DFT results

Compound  Space group  Case  Functional  Remark  Result
the reaction Ru(PhEt)(chd)* → Ru(cyclo[CH2CHCHCHCHCH])(PhEt)* + H* on Ru(0001) precovered with 10.1 H per nm²  -  1.59 nm² cell, PhEt: ethylbenzene, chd: 1,3-cyclohexadiene  optB88-vdW//rev-vdW-DF2  the same calculation in rev-vdW-DF2 missed its lab check on clean surfaces' barriers; the search may have missed a lower arrangement of the layer  ETS − EIS, with the adsorbed reactant as initial state 1.05 eV; change in transition-state energy from the clean surface, with both energies relative to the gas 0.34 eV
low-density non-crystalline InGaZnO4 (mass density 4.75 g/cm³)  -  O atom (bonded to 1 Ga and 2 Zn at 1.81 to 1.98 Å), pristine structure from quench run 1  HSE06 on r2SCAN geometries  such values missed their lab check; a learned potential made the glass  C_Q(¹⁷O) 5.37 MHz
aqueous half-reaction [WO3(OH)]⁻ + 2 H2O + H⁺ + e⁻ ⇌ [WO(OH)4(H2O)]⁻  -  -  r2SCAN-D4/SMD//B3LYP-D4 with 12 explicit outer waters  the method's mean absolute error on like measurements is 0.30 V  standard reduction potential E° versus the standard hydrogen electrode -0.85 V
the reaction MoO2Br2* + Si* → MoO2Br* + SiBr* on Mo(110)  -  -  optB88-vdW//rev-vdW-DF2  this method puts whole depositions too far uphill  energy of reaction with all species adsorbed separately 0.77 eV
Re2Al  I4/mmm  interstitial Al (Al_i)  RPBE + dilute-defect thermodynamics  not checked against measurements; a host atom left its site as it relaxed  low-temperature effective formation energy at exact stoichiometry 7.05 eV
silicon nitride  -  primary knock-on nitrogen atom, β-Si3N4 structure, PKA off the threefold axes with 3 Si neighbors, 182-atom supercell, 0 K, recoil direction [-0.03 -0.1 0.13 1], 60° from the direction to a bonded neighbor, impact parameter 0.3 Å with the Si atom 3.4 Å ahead  r2SCAN molecular dynamics  -  peak displacement of the struck atom (11.9 eV recoil) 1.47 Å; peak displacement of the struck atom (14.3 eV recoil) 1.68 Å; peak displacement of the struck atom (17.2 eV recoil) 1.92 Å; peak displacement of the struck atom (20.6 eV recoil) 2.08 Å; peak displacement of the struck atom (24.8 eV recoil) 2.18 Å; peak displacement of the struck atom (29.7 eV recoil) 2.26 Å
Mo(CH3NCH2)(N(CH3)2) adsorbed on Si-terminated tetragonal MoSi2(112)  -  -  rev-vdW-DF2  this method missed its lab check  formation energy ΔEf with respect to solid molybdenum and gaseous CH4, NH3 and H2 2.00 eV
pristine NiSi(010) in the Pnma setting with b as the smallest lattice parameter  -  F atom (bonded to W, and to Ni of the surface) of intact adsorbed WF6, surface coverage 0.89 nm⁻²  RPBE ΔSCF on r2SCAN+rVV10 geometries  its lab check passed, but had no case like this; the thin slab distorts; the surface is metastable, as it has a lower form; partly dissociated, with a bond stretched by over 18%; at best metastable, as a reacted form is lower  fluorine 1s electron binding energy below the Fermi level after calibration against a single experimental peak 684.64 eV
Lu-substituted rutile TiO2 (12-f.u. supercell, 2 Lu_Ti, 1 oxygen vacancy)  -  most stable configuration found, fully relaxed, Pm symmetry, ideal rutile axes, a ≤ b  PBEsol  the same calculation in r2SCAN+rVV10 missed its lab check; the rutile cell can't hold a distortion that may lower it; the cell is polar, so this may be a frozen ferroelectric's response; undoped rutile TiO2 comes out much too soft  soft TO mode frequency for E ∥ a 183 cm^-1; soft-mode frequency ωs in the b direction 183 cm^-1; soft-mode wavenumber along c 111 cm^-1; soft-mode fraction of the ionic dielectric tensor component ε_ion,aa 0.11; soft-mode fraction of the ionic dielectric constant along b 0.11; soft-mode fraction of the ionic dielectric constant along c 0.10
amorphous HfO2 film with W(110) top and bottom electrodes and 6.2 × 10¹⁴ cm⁻² of extra oxygen  -  W atom (bonded to 1 O at 2.10 Å and 9 W at 2.57 to 3.15 Å; in the electrode's outer plane) in a stack  r2SCAN ΔSCF  atoms' shifts narrowly missed their lab check; one small model of the interface; the stack has a lower, rebuilt form  W 4f7/2 CEBE (zero at EF, scale calibrated to one measured line) 30.80 eV; W 4f binding energy shift relative to the average peak position in the electrode interior -0.28 eV
carbon  Fd-3m  Sb at a substitutional site (Sb_C), N↑ − N↓ equivalent to 0 μB at q = +1 and 1 μB at q = 0  DD-r2SCAN  such values missed their lab check  vertical emission energy for recombination of a conduction band electron with the defect in charge state +1 0.19 eV; vertical photoionization energy for electron emission from charge state 0 0.54 eV; Eem^vert (h⁺ capture, initial q = 0) 5.04 eV; vertical optical ionization energy, hole to the valence band, initial charge state +1 5.39 eV
amorphous indium gallium oxide with an atomic In:Ga ratio of 1:2  -  In atom (neighbours O at 2.07, 2.10, 2.16, 2.21, 2.41 and 2.47 Å; nearest metal Ga at 2.88 Å; 4.02 Å from the defect) at an O vacancy (charge +1; the missing O was bonded to 1 In and 2 Ga; nearest metals Ga at 1.7 Å, In at 2.1 Å, Ga at 2.5 Å, In at 3.1 Å and Ga at 3.6 Å)  HSE06 on r2SCAN geometries  a learned potential made the glass; this form is never the stable one in HSE06  s-channel spin population in the atom's projector augmented-wave sphere 0.004 electrons; α minus β p-electron population in the atom's PAW sphere 0.001 electrons; local d spin magnetization in the PAW sphere 0.000 electrons
wurtzite zinc oxide  -  Se substitutional on O (Se_O), neutral charge state  r2SCAN + T-matrix  not checked against measurements  ν_res for phonon scattering 2.1 THz
isolated neutral As–Hf atom pair  -  lowest-energy electronic solution found  scalar-relativistic r2SCAN  -  excitation energy from the lowest to the next electron configuration found at 0.6 Å 0.15 eV; excitation energy from the lowest to the next electron configuration found at 0.9 Å 0.13 eV; excitation energy from the lowest to the next electron configuration found at 1.2 Å 0.20 eV; excitation energy from the lowest to the next electron configuration found at 1.3 Å 0.01 eV; excitation energy from the lowest to the next electron configuration found at 1.4 Å 0.02 eV; excitation energy from the lowest to the next electron configuration found at 1.5 Å 0.19 eV
aqueous cleavage of the Si-Si bond of SiF-Si under the dimer of a nine-atom cage cut from Si(100) and capped with H (a cluster model of silicon) by water  -  3 additional explicit water molecules, pure water, direct pathway without an adduct  r2SCAN-D4/SMD//B3LYP-D4  this method missed its lab check  G_rel of the reactant complex (RC) at 25 °C, with the infinitely separated reactants set to zero 23.6 kJ mol⁻¹; free energy at 25 °C of the bond-cleaved intermediate with a new group on the centre, relative to the isolated reactants 66.5 kJ mol⁻¹; relative Gibbs energy of TS2 (2 H transfers, 25 °C, separated reactants = 0) 58.0 kJ mol⁻¹; G(product complex) − G(separated reactants) at 25 °C -68.2 kJ mol⁻¹
thermal ALD of CuAl2 on Al-terminated θ-CuAl2(001) from Cu(P(CH3)3)(acac), then Al(CH3CH(CH2)CH3)3  -  doses: 10 Pa for 2 s then 100 Pa for 10 s, with 5 s purges, acac: acetylacetonate  a mean-field microkinetic model on optB88-vdW//rev-vdW-DF2 (worse than guessing on published processes)  this model missed its lab check; the precursor already loosens a ligand as it lands; the model has no sink for the precursor's carbon, so any that stays limits growth; saturation is unsure, as dense layers rebuild the surface; no growth of CuAl2, with solid Al2O3 favoured; that may be false, as this functional puts deposition too far uphill; the co-reactant alone keeps depositing its own metal  net Al deposition per ALD cycle at 100 °C 0.00 atoms/nm²; net Cu deposition per ALD cycle at 100 °C 0.00 atoms/nm²